First-principles data

[PET-OMAD-S (machine-learned potential)] trigonal TiMoCN (P3m1), -3.6% (10-10) biaxial strain: average volume per atom = 9.5 Å³ per atom
[PET-OMat-S (machine-learned potential)] monoclinic AgCu3As4S4 (Pm), -1% (001) biaxial strain: average volume per atom = 20.5 Å³ per atom
[MACE-MPA-0 (machine-learned potential)] CdZnSe2 (R3m): average volume per atom = 26.8 Å³ per atom
[SevenNet-l3i5 (machine-learned potential)] SrAl2PbO6 (P4/mmm): average volume per atom = 11.2 Å³ per atom
[PBE] ZrSiC2 (Cm), at 6 GPa: average volume per atom = 11.9 Å³ per atom
[PBEsol] orthorhombic ZrHfSiO6 (P222_1), P2221 site ordering, fraction of unlike pairs = 100%: average volume per atom = 20.7 Å³ per atom
[PBEsol] tetragonal RbH8ScN4 (P4/n): average volume per atom = 10.5 Å³ per atom
[MACE-MPA-0+D3(BJ) (machine-learned potential)] rhombohedral InGa2AlO6 (R3), ε_[11-20] = -3%, uniaxial: average volume per atom = 10.1 Å³ per atom
[PBEsol] monoclinic InSbSTe2 (Pm): average volume per atom = 28.8 Å³ per atom
[PBEsol] tetragonal Pb2BiAsO6 (P4/mmm): average volume per atom = 14.2 Å³ per atom
[MACE-MPA-0 (machine-learned potential)] orthorhombic Ba2SrZr3O9 (Cmmm): average volume per atom = 15.2 Å³ per atom
[MACE-MPA-0 (machine-learned potential)] LuAl3O6 (R3): average volume per atom = 9.8 Å³ per atom